## BaBi2O6 in P-31m, (11-20) surface, 11.2 Å film
PBEsol results
surface formation energy: 0.9 J m-2

## Pt5NiGeSi2 in Amm2, (010) surface, 5.8 Å film
BEEF-vdW results
remark: doubtful: it includes the strain energy of another functional's geometry
surface formation energy: 1.6 J m-2

## BaAgSbSe$_{3}$(010) surface in P2$_{1}$/m, 12.7 Å thick layer
PBEsol results
surface formation energy: 0.5 J m-2

## Ni$_{2}$GaGe$_{2}$(100) surface in Pmmn, 4.0 Å thick layer
r2SCAN results
surface formation energy: 1.0 J m-2

## rock salt AmP(110) surface, 6.0 Å thick layer
PBEsol+SOC results
surface formation energy: 1.5 J m-2

## ZrCuGeAs in P4/nmm, (100) surface, 3.7 Å film
HSE06 results
remark: doubtful: it includes the strain energy of another functional's geometry
surface formation energy: 1.4 J m-2

## Ag$_{2}$SiSe$_{3}$(100) surface in Cmc2$_{1}$, 12.0 Å thick layer
PBEsol results
surface formation energy: 0.1 J m-2

## ZnSeF(100) surface in C2, 17.0 Å thick layer
SevenNet-l3i5 (machine-learned potential) results
surface formation energy: 0.2 J m-2

## CsHS(101) surface in I4/m, 12.0 Å thick layer
rMS-RPBEl results
remark: doubtful: it includes the strain energy of another functional's geometry
surface formation energy: 0.1 J m-2

## hcp Ca(0001) surface, 16.0 Å thick layer
r2SCAN results
surface formation energy: 0.5 J m-2

## Sr2MgBi2 in Cmc21, (110) surface, 4.7 Å film
PET-MAD-S 1.6 (machine-learned potential) results
surface formation energy: 0.6 J m-2

## Y$_{2}$Au$_{2}$Bi(101) surface in P4/mbm, 10.3 Å thick layer
r²SCAN+rVV10 results
surface formation energy: 1.2 J m-2

## hexagonal U$_{2}$N$_{3}$(0001) surface, 5.7 Å thick layer
PBEsol results
surface formation energy: 1.3 J m-2

## CaMn$_{2}$Bi$_{2}$(010) surface in P2$_{1}$/m, 4.0 Å thick layer
SevenNet-l3i5 (machine-learned potential) results
remark: not the ground state
surface formation energy: 0.5 J m-2

## MgZn$_{2}$F$_{6}$(10$\bar{1}$0) surface in P$\bar{3}$1m, 13.3 Å thick layer
vdW-DF3-opt2 results
remark: doubtful: it includes the strain energy of another functional's geometry
surface formation energy: 0.8 J m-2

## ZrAgAl(11$\bar{2}$0) surface in P6$_{3}$/mmc, 4.5 Å thick layer
r2SCAN results
surface formation energy: 1.5 J m-2

## Y$_{3}$Bi$_{2}$S(11$\bar{2}$0) surface in P$\bar{3}$m1, 8.4 Å thick layer
HSE06 results
remark: doubtful: it includes the strain energy of another functional's geometry
surface formation energy: 0.9 J m-2

## Co3PdNi2 in P-6m2, (11-20) surface, 3.8 Å film
r2SCAN results
surface formation energy: 2.2 J m-2

## Ag$_{3}$Te(0001) surface in P6$_{3}$/mmc, 9.5 Å thick layer
r2SCAN results
surface formation energy: 0.6 J m-2

## AgCu4Al3 in P3m1, (11-20) surface, 4.1 Å film
SevenNet-0 (machine-learned potential) results
surface formation energy: 1.1 J m-2

## Co$_{7}$Pt$_{3}$(100) surface in C2/m, 12.8 Å thick layer
r2SCAN results
surface formation energy: 2.2 J m-2

## double perovskite Sr$_{2}$LuNbO$_{6}$(010) surface, 5.8 Å thick layer
r2SCAN results
surface formation energy: 1.2 J m-2

## CuGeSiP3 in Cm, (010) surface, 7.5 Å film
BEEF-vdW results
remark: doubtful: it includes the strain energy of another functional's geometry
surface formation energy: 0.8 J m-2

## Y$_{3}$C(11$\bar{2}$0) surface in R$\bar{3}$m, 3.5 Å thick layer
PET-OMAD-S (machine-learned potential) results
surface formation energy: 1.0 J m-2

## RuNi$_{2}$Cu$_{2}$Al$_{5}$(110) surface in P4/mmm, 6.3 Å thick layer
r2SCAN results
surface formation energy: 1.7 J m-2

## TlNO$_{2}$(10$\bar{1}$0) surface in P3$_{1}$21, 15.9 Å thick layer
r²SCAN+rVV10 results
remark: doubtful: it includes the strain energy of another functional's geometry
surface formation energy: 0.3 J m-2

## GaSb(100) surface in I$\bar{4}$m2, 8.2 Å thick layer
HSEsol results
remark: doubtful: it includes the strain energy of another functional's geometry
surface formation energy: 0.5 J m-2

## CsGaP(100) surface in Immm, 3.8 Å thick layer
HSE06 results
remark: doubtful: it includes the strain energy of another functional's geometry
surface formation energy: 0.5 J m-2

## ZrPd$_{2}$Au(100) surface in I4/mmm, 6.0 Å thick layer
EAM (force field) results
surface formation energy: 1.4 J m-2

## YNi2In in P63/mmc, (10-10) surface, 7.5 Å film
MACE-MPA-0 (machine-learned potential) results
surface formation energy: 1.4 J m-2

## Cs$_{2}$CaClI$_{3}$(010) surface in Immm, 12.1 Å thick layer
SG4 results
remark: doubtful: it includes the strain energy of another functional's geometry
surface formation energy: 0.1 J m-2

## Mg$_{2}$NbIr(110) surface in F$\bar{4}$3m, 9.0 Å thick layer
PET-OMat-S (machine-learned potential) results
surface formation energy: 1.5 J m-2